Computed values

Within ωB97M-V//ωB97X-D3(BJ), gas-phase bond cleavage in SnBr3I⁻ yielding SnBr2I + Br⁻ (remark: not checked against measurements) is found to have a dissociation energy at 0 K of 2.27 eV.

Within r2SCAN-D4//PBE0-D3(BJ), the gas-phase reaction WF3(OH)3 → WF3(OH)2 + OH (remark: not checked against measurements) is found to have a reaction enthalpy for bond cleavage at 298 K of 385.8 kJ mol⁻¹.